Calculated properties

## MgZn3O4 (Cm), +2.4% biaxial strain in (100), no Poisson relaxation
MACE-MPA-0 (machine-learned potential) results
ΔE vs. the undeformed cell: 12.17 meV/atom
mean biaxial stress (tension positive): 6.167 GPa

## Sc2AlN3 (P-3m1), uniaxial strain ε = -0.8% along [0001]
GGA-PBE results
ΔE vs. the undeformed cell: 1.021 meV/atom
σ_uniaxial (tensile > 0): -3.511 GPa

## 21R-carborundum, +1.6% biaxial strain in (0001), no Poisson relaxation
PET-OMat-S (machine-learned potential) results
ΔE vs. the undeformed cell: 9.245 meV/atom
mean biaxial stress (tension positive): 8.517 GPa

## GeSi5 (Cm), +2.4% (001) biaxial strain
GFN1-xTB (tight binding) results
ΔE vs. the undeformed cell: 12.16 meV/atom
mean biaxial stress (tension positive): 3.237 GPa

## NaCdSb (Pnma), -0.8% biaxial strain in the (001) plane
GGA-PBEsol results
ΔE vs. the undeformed cell: 0.726 meV/atom
mean biaxial stress (tension positive): -0.416 GPa

## MnNiB2P2 (Pm), -1.2% (010) biaxial strain
MACE-MPA-0 (machine-learned potential) results
ΔE vs. the undeformed cell: 2.627 meV/atom
mean biaxial stress (tension positive): -3.377 GPa

## TaNbAs2P2 (Cm), uniaxial strain ε = +1% along [001]
SevenNet-0 (machine-learned potential) results
ΔE vs. the undeformed cell: 0.476 meV/atom
σ_uniaxial (tensile > 0): 0.930 GPa

## chalcopyrite silver aluminium diselenide, +3% (110) biaxial strain
PET-MAD-S 1.6 (machine-learned potential) results
ΔE vs. the undeformed cell: 11.85 meV/atom
mean biaxial stress (tension positive): 2.522 GPa